| Crystal | Symmetry | System | Theory | Remark | Result |
|---|---|---|---|---|---|
| a free-standing (201) film of 8 cation layers cut from antipolar orthorhombic (Pbca) Hf0.5Zr0.5O2 | - | indexed on a 10.0 × 5.2 × 5.1 Å cell, Hf and Zr in alternate planes, with 6 H2O taken up on each face per 75 Å² cell | r2SCAN+rVV10 | not checked against measurements; some molecules are loosely bound and turn easily; sensitive to the arrangement of H | CN_eff (cation layer 7 from the higher-E_vac side) 6.9; CN_eff (cation layer 8 from the higher-E_vac side) 6.3 |
| (101) face of α-cristobalite (SiO2) bearing 4.9 NH2 per square nanometre | - | reaction N-H* + WF6 → N-WF5* + HF (first ligand exchange), 1.63 nm² cell | r2SCAN+rVV10 | the surface is metastable, as it has a lower form | highest occupied orbital energy E_HOMO of the unreacted slab (vacuum level at zero) -5.93 eV; lowest unoccupied eigenvalue of the slab prior to the step (E_vac = 0) -0.50 eV; energy of the slab's highest occupied state with respect to vacuum after reaction and desorption of any gaseous byproduct -6.38 eV; vacuum-aligned lowest empty level of the slab after reaction and purge of any gaseous product -4.47 eV |
| divanadium nitride (V2N) | P-31m, No. 162 | platinum impurity atoms dissolved, rich limits set by the pure elements or spontaneous vacancies, ignoring other compounds | PBEsol on r2SCAN geometries | the same calculation in r2SCAN missed its lab check | activation energy for V-vacancy-mediated diffusion at equilibrium under V-rich conditions, referenced to the most stable site 5.25 eV; activation energy for V-vacancy-mediated diffusion at equilibrium under N-rich conditions, referenced to the most stable site 3.56 eV |
| reactant complex of the gas-phase abstraction NbH3Cp2 + NH2 → NbH2Cp2 + NH3 | - | doublet | ωB97X-D3(BJ) | - | Nb–H distance (bond broken in the reaction) 1.73 Å; Mayer bond index of the Nb-H bond that the reaction cleaves 0.86; N–H separation for the bond created by the reaction 3.00 Å; Mayer bond order of the new N–H bond made by the reaction 0.00 |
| AlN(0001) with 3/4 ML of F (1 ML = one per top-layer Al atom) | - | F atom (bonded to W, and to Al of the surface; one of 2 alike) of intact adsorbed WF6, coverage 1.00 per nm² | HSE06 ΔSCF on r2SCAN+rVV10 geometries | not checked against measurements; the slab has an unscreened polarization field; a bond of the surface opens | F 1s binding energy shift relative to F bonded to W in gas-phase WF6 -0.09 eV |
| gaseous SiCl3(OAc) | - | name: (acetato)trichlorosilane | G0W0@ωB97X-D3(BJ)//ωB97X-D3(BJ) | - | ionisation energy of occupied level 13, counted from the highest, degenerate levels grouped 16.7 eV; ionisation energy of occupied level 14, counted from the highest, degenerate levels grouped 16.9 eV; ionisation energy of occupied level 15, counted from the highest, degenerate levels grouped 17.3 eV; ionisation energy of occupied level 16, counted from the highest, degenerate levels grouped 17.6 eV |
| bulk GaN (P63mc) in which zirconium occupies 2.78% of the gallium positions (impurity density 1.2×10²¹ cm⁻³) | - | periodic array of neutral dopants, at the undoped r2SCAN lattice, no spin-orbit coupling | LAK on r2SCAN geometries | not checked against measurements | height of the Fermi level above the conduction band bottom for rigid-band doping of the pure crystal to the same free-electron density 1.299 eV; density of states at EF with the host bands unperturbed and EF shifted to give the same electron concentration 2e+21 per eV per cm³ |
| wurtzite GaN | P63mc | Sc on Ga's site next to Si on Ga's site, charge +1, C1 symmetry, local vibrational mode: the 2nd highest of 7, mainly a stretch of N-Si | PBEsol at r2SCAN's lattice | - | harm. freq. 769 cm-1 |